Computed values

Within r²SCAN, BaZnGa (space group Imm2) is found to have a N(E) within ~0.2 eV of EF of 0.495 states/eV per atom, a Drude plasma energy ħω_p averaged over directions of 2.524 eV and a ⟨ρλ⟩ (orientational average) of 36.15 10⁻¹⁶ Ω m². In2AlBSb4 (space group Amm2) was studied in PET-OMat-S (machine-learned potential), where its B0 equals 49 GPa. Within PET-OMat-S (machine-learned potential), Sn5SSe3Te (space group R3m) is found to have an elastic modulus C44 of 14.82 GPa, a polycrystalline Poisson's ratio ν (Hill average) of 0.320, a polycrystalline longitudinal sound velocity of 2.869 km s⁻¹, a transverse wave speed cT in a polycrystalline solid of 1.476 km s⁻¹ and a Debye temperature (elastic) of 161.4 K. CrB-type ZrSi was studied in r2SCAN+SOC (remark: doubtful), where its mean Fermi speed equals 4.951 10⁵ m/s. Within MS-B86bl, Pd3FeZn2 (space group P4/mmm) is found to have a total magnetic moment per atom of 0.60 Bohr magnetons per atom. FePtPdCu (space group F222) was studied in optPBE-vdW, where its total magnetic moment per atom equals 0.95 Bohr magnetons per atom. Within HSE06, Sc2MoAl3 (space group R-3m) (remark: doubtful: it includes the strain energy of another functional's geometry) is found to have a formation energy from the elements of -0.48 eV/atom. Si3C (space group P-4m2) (+1.6% biaxial strain in the (001) plane, other dimensions held) was studied in PBEsol, where its calculated electronic band gap equals 0.00 eV. Within PBEsol, In2GaAl2P5 (space group I-4m2) (+2.25% shear strain between [110] and [001]) is found to have a lowest optical-branch frequency at the BZ center (negative for an imaginary mode) of 58.17 1/cm, an average high-frequency dielectric constant of 9.834 and a polarization-averaged long-wavelength refractive index of 3.136. hafnon (HfSiO4) (+1.5% shear strain between [110] and [001]) was studied in HSE06+BSE, where its binding energy of the lowest zero-momentum exciton equals 0.989 eV, its photon energy of the first optically allowed exciton resonance equals 6.183 eV and its RI at 589 nm (incl. excitons) equals 2.025. BiN2F5 (space group Immm) (+3.6% shear strain between [010] and [100]) was studied in r2SCAN+D3(BJ), where its lowest optical-branch frequency at the BZ center (negative for an imaginary mode) equals 45.64 1/cm. Measurements on unstrained MgSiN2 (Pna21) find a band gap of 5.6 eV (X-ray emission and absorption). orthorhombic MgSiN2 (space group Pna21) (-1.2% uniaxial strain along [100]) was studied in HSE06, where its calculated electronic band gap equals 5.59 eV. Cd4Co (space group I4/m) was studied in HSE06, where its average volume per atom equals 18.9 Å^3/atom. Ga3N2As (space group P3m1) (+1% biaxial strain in the (10-10) plane) was studied in PET-MAD-S 1.6 (machine-learned potential), where its strain energy equals 2.187 meV/atom and its direction-averaged in-plane stress σip (positive for tension) equals 2.337 GPa. Within rVV10, TeOS (space group P21/m) is found to have a calculated electronic band gap of 1.32 eV. Within HSE06, RuIr2CuAl4 (space group P4mm) is found to have a N(E) within ~0.2 eV of EF of 0.162 states/eV per atom. Within r²SCAN, Fr2Tl2IBr3 (space group Pm) is found to have a highest Γ-point phonon frequency of the simulation cell of 83.77 1/cm and an excess enthalpy over a mechanical mixture of R-3m FrTlBr2 and R-3m FrTlI2 of 5.259 meV/atom. CdGeP2 chalcopyrite (-3% biaxial strain in the (110) plane, other dimensions held) was studied in HSE06, where its lowest optical-branch frequency at the BZ center (negative for an imaginary mode) equals 59.68 1/cm. SnSi2Ge2O9 (space group C2) was studied in PBEsol, where its formation energy from the elements equals -2.10 eV/atom. Sn4Ge7Si (space group P3m1) was studied in MACE-MPA-0 (machine-learned potential), where its elastic modulus C44 equals 23.83 GPa, its polycrystalline Poisson's ratio ν (Hill average) equals 0.311, its HV (empirical estimate) equals 3.953 GPa, its polycrystalline longitudinal sound velocity equals 4.279 km s⁻¹, its transverse wave speed cT in a polycrystalline solid equals 2.241 km s⁻¹ and its Debye temperature (elastic) equals 249.2 K. Y2NiCu (space group Amm2) was studied in MACE-MPA-0 (machine-learned potential), where its formation energy from the elements equals -0.35 eV/atom. Within MACE-MPA-0 (machine-learned potential), K3La3S3TeSe2 (space group Cm) is found to have a B0 of 29 GPa. Within LDA, Nb3Pd2 (space group I4/mmm) is found to have a calculated electronic band gap of 0.00 eV. Zn4SSe2Te (space group I-42m) (-3% uniaxial strain along [001]) was studied in HSE06, where its calculated direct gap Eg,dir equals 2.287 eV, its strain energy equals 3.331 meV/atom and its uniaxial normal stress (compression negative) equals -1.386 GPa.